First-principles data

formula	symmetry	case	theory	ionization potential [eV]
Ga3AlN2P2	Cm	(010) surface, 3.5 Å film	DFT-LDA	5.95